Q: What does r2SCAN-D4//ωB97X-D3(BJ) give for the gas-phase dissociative ionization e⁻ + SiHClBr2 → SiHClBr⁺ + Br + 2 e⁻ (remark: not checked against measurements)?
A: The thermochemical threshold energy at 0 K is 11.67 eV.

Task: estimate the PBE0-D3(BJ)//ωB97X-D3(BJ) result for dissociative electron attachment to gas-phase CrOF2 yielding CrOF⁻ + F (remark: not checked against measurements).
Answer: thermochemical threshold energy at 0 K 3.22 eV

Q: What does CCSD(T)//ωB97X-D3(BJ) give for the dissociative attachment process e + CF2BrCF2Br → CF2Br + CF2Br⁻ in the gas phase (parent molecule: 1,2-dibromotetrafluoroethane) (remark: not checked against measurements)?
A: The thermochemical threshold energy at 0 K is 1.50 eV.

Q: What does r2SCAN-D4//ωB97X-D3(BJ) give for the gas-phase dissociative ionization e⁻ + AuCl(PMe3) → AuCl + PMe3⁺ + 2 e⁻ (remark: not checked against measurements)?
A: The thermochemical threshold energy at 0 K is 10.86 eV.

Task: estimate the CCSD(T)//ωB97X-D3(BJ) result for the CH3 + F⁻ channel of DEA to gaseous CH3F (remark: not checked against measurements).
Answer: thermochemical threshold energy at 0 K 1.33 eV

Task: estimate the CCSD(T)//ωB97X-D3(BJ) result for the gas-phase dissociative electron attachment e⁻ + InMe2(SH) → InMe2 + SH⁻ (remark: not checked against measurements).
Answer: thermochemical threshold energy at 0 K 1.17 eV

Task: estimate the CCSD(T)//ωB97X-D3(BJ) result for the gas-phase ion-pair formation e⁻ + SiMe(NEt2) → Si(NEt2)⁺ + CH3⁻ + e⁻ (remark: not checked against measurements).
Answer: thermochemical threshold energy at 0 K 9.12 eV

Task: estimate the PBE0-D3(BJ)//ωB97X-D3(BJ) result for the gas-phase dissociative ionization e⁻ + ZrCl4(SMe2) → ZrCl3(SMe2) + Cl⁺ + 2 e⁻ (remark: not checked against measurements).
Answer: thermochemical threshold energy at 0 K 17.64 eV

Q: What does PBE0-D3(BJ)//ωB97X-D3(BJ) give for the gas-phase dissociative electron attachment e⁻ + Te(OH)(OMe) → Te(OMe) + OH⁻ (remark: not checked against measurements)?
A: The thermochemical threshold energy at 0 K is 1.19 eV.

Q: What does CCSD(T)//ωB97X-D3(BJ) give for the gas-phase dissociative ionization e⁻ + ClF → Cl + F⁺ + 2 e⁻ (remark: not checked against measurements)?
A: The thermochemical threshold energy at 0 K is 19.86 eV.

Task: estimate the ωB97M-V//ωB97X-D3(BJ) result for O-atom loss on electron ionization of gaseous WOCl4(AsH3) (products: WCl4(AsH3)⁺ + O + 2 e⁻) (remark: not checked against measurements).
Answer: thermochemical threshold energy at 0 K 13.41 eV

Q: What does r2SCAN-D4//ωB97X-D3(BJ) give for the gas-phase dissociative ionization e⁻ + BMe(NEt2) → BMe⁺ + NEt2 + 2 e⁻ (remark: not checked against measurements)?
A: The thermochemical threshold energy at 0 K is 12.63 eV.